Computed values

DFT-PBEsol run on Na2AuCuSe2 (C2/m) finished: mean bond length between the Na site and its 9 nearest neighbours = 3.221 Å
rev-vdW-DF2 run on WOCl3 (C2/m) (remark: doubtful: the average over energy may be far from the value at the Fermi level itself, and can even change the other way) finished: average DOS within approximately ±0.2 eV of the Fermi level = 0.962 states/eV per atom
r2SCAN+rVV10 run on monoclinic Sn8TeO7 (Cm) finished: enthalpy of formation = -1.15 eV per atom
PET-MAD-S 1.6 (machine-learned potential) run on tetragonal BaAlTe2F (P4/mmm) finished: wavenumber of the lowest-lying optical phonon at the Brillouin zone centre (negative if imaginary) = -254.5 cm⁻¹